Simulation summary

r2SCAN+rVV10 predicts that Ag3TaSe4 (P-43m) (at 300 K) has a phonon frequency below which 50% of the heat is carried for a grain size of 100 nm of 26 cm-1 and a phonon frequency below which 90% of the heat is carried for a grain size of 100 nm of 51 cm-1.